First-principles data

* Ba4W3TeO16 (space group P-4): DFT (r2SCAN) r2SCAN electronic dielectric constant 3.26
* MoS8W3 (space group P-6m2, hexagonal): DFT (r2SCAN) r2SCAN electronic dielectric constant 10.83
* Ga2HfS4 (space group P3m1, trigonal): DFT (r2SCAN) r2SCAN electronic dielectric constant 6.55
* F4HfMgO2Rb2 (space group P4/mmm, tetragonal): DFT (r2SCAN) r2SCAN electronic dielectric constant 2.83
* As5Li6O24SbZn6 (space group P1, triclinic): DFT (r2SCAN) r2SCAN electronic dielectric constant 2.92
* BaSr2CuSbTe2 (space group P63/mmc): DFT (r2SCAN) r2SCAN electronic dielectric constant 7.91
* Li11CuMo6O24 (space group P1): DFT (r2SCAN) r2SCAN electronic dielectric constant 2.98
* In5La5O24Sr4Ta2 (space group P-1, triclinic): DFT (r2SCAN) r2SCAN electronic dielectric constant 4.30
* Bi2O6W (space group C2/m, monoclinic): DFT (r2SCAN) r2SCAN electronic dielectric constant 6.14
* Ga2SrTe4 (space group I422, tetragonal): DFT (r2SCAN) r2SCAN electronic dielectric constant 8.36
* scheelite-type BaO4W: DFT (r2SCAN) r2SCAN electronic dielectric constant 3.27
* AgTeO3 (space group R-3): DFT (r2SCAN) r2SCAN electronic dielectric constant 7.59
* LiO3Sb (space group R-3, rhombohedral): DFT (r2SCAN) r2SCAN electronic dielectric constant 3.35
* Ag2BeO4 (space group P4/nmm, tetragonal): DFT (r2SCAN) r2SCAN electronic dielectric constant 9.05
* GaSb3O6(PO4)2 (space group R-3m): DFT (r2SCAN) r2SCAN electronic dielectric constant 3.21
* AlDy2O6Sc (space group P2_1/c, monoclinic): DFT (r2SCAN) r2SCAN electronic dielectric constant 4.14